When orthorhombic aluminum niobate [No. 65] is calculated with LDA, the calculated Eg^dir is 1.267 eV.